Simulation summary

[PET-OMat-S (machine-learned potential)] indium gallium aluminum oxide (InGa2AlO6) (space group No. 146), point defect V_{Ga}⁰ (site 1 of 2), 40-atom cell, μi = μi(pure element): formation energy E_f = 8.27 eV
[DFT-PBE] tantalum niobium nitride (Ta2Nb3N5) (space group No. 187), point defect V_{Nb}⁰ (site 1 of 2), 40-atom cell, μi = μi(pure element): formation energy E_f = 3.56 eV
[TPSS] Ga4Al4P5As3 (space group No. 8), point defect As_{P}⁰ (site 1 of 5), 32-atom cell, μi = μi(pure element) (remark: doubtful: it includes the strain energy of another functional's geometry): formation energy E_f = 0.25 eV
[PET-OMat-S (machine-learned potential)] B4SbP3 (space group No. 215), point defect P_{B}⁰, 32-atom cell, μi = μi(pure element): formation energy E_f = 2.17 eV
[revPBE] sodium scandium zinc arsenide (NaScZn4As4) (space group No. 2), point defect Zn_{As}⁰ (next to 1 Na, 2 Sc and 4 Zn), 30-atom cell, μi = μi(pure element) (remark: doubtful: it includes the strain energy of another functional's geometry): formation energy E_f = 2.12 eV
[DFT-PBEsol] Ta6AlSiC4 (space group No. 187), point defect V_{Ta}⁰ (site 2 of 3), 48-atom cell, μi = μi(pure element): formation energy E_f = 3.58 eV
[MACE-MPA-0 (machine-learned potential)] Mg4SnSi3N8 (space group P-4), neutral H interstitial, 32-atom cell, from the pure elements: formation energy E_f = 0.66 eV
[DFT-PBEsol] beta-Ga2Se3 (space group Cc), neutral Se vacancy (site 1 of 3), 30-atom cell, Se-rich: formation energy E_f = 2.41 eV
[DFT-r2SCAN] In6PAs5 (space group Cm), neutral As vacancy (site 2 of 5), 36-atom cell, from the pure elements (remark: doubtful): formation energy E_f = 2.90 eV
[DFT-PBEsol] TiTaAl4 intermetallic (space group No. 74), point defect Ti_{Ta}⁰, 24-atom cell, μi = μi(pure element): formation energy E_f = -0.71 eV
[DFT-PBEsol] RuB2 (space group Pmmn), neutral Ru vacancy, 24-atom cell, Ru-rich: formation energy E_f = 4.33 eV
[DFT-r2SCAN] In6P5As (space group No. 21), point defect V_{P}⁰ (site 1 of 3), 24-atom cell, μi = μi(pure element): formation energy E_f = 2.81 eV
[DFT-PBEsol] InGa7As8 (space group P1), neutral Ga vacancy (site 6 of 7), 32-atom cell, from the pure elements: formation energy E_f = 3.00 eV
[DFT-PBE] InGaBAs3 (space group No. 156), point defect Ga_{In}⁰, 24-atom cell, μi = μi(pure element): formation energy E_f = -0.62 eV
[DFT-PBE] WMoS3Se (space group P3m1), neutral Se-on-S antisite (site 2 of 3), 24-atom cell, from the pure elements (remark: doubtful: it includes the strain energy of another functional's geometry): formation energy E_f = 0.50 eV
[DFT-PBEsol] silver hydride (space group No. 156), point defect V_{Ag}⁰, hydrogen-rich, 36 atoms/cell: formation energy E_f = 0.83 eV